Simulation summary

zinc-blende Si₀.₅Ge₀.₅, interstitial H, ordered alloy, q = -1, C3v | r2SCAN | H–Si bond length at the defect (64-site supercell, single k-point): 1.588 Å | total spin magnetic moment: 0 Bohr magnetons
diamond cubic Si, complex formed by interstitial H and a vacancy, charge state -1, C_3v symmetry | r2SCAN (remark: the ground state's spin is unsure) | H–Si bond length at the defect (64-site supercell, single k-point): 1.494 Å | total spin magnetic moment: 2 Bohr magnetons
α-quartz SiO2 in P3221, interstitial H, charge -1, C1 symmetry | PBEsol at r²SCAN's lattice | length of the defect's H-Si bond: 1.528 Å
4H-SiC, complex formed by interstitial H and a Si-on-C antisite, 4H host, defect with charge +1 and Cs point-group symmetry | r2SCAN | shortest H–Si bond length at the defect: 1.479 Å | total spin magnetic moment: 0 Bohr magnetons
β-Si₃N₄, complex formed by interstitial H and a missing N atom, charge state -3, Cs symmetry | HSE06 at r²SCAN's lattice | length of the defect's H-Si bond: 1.566 Å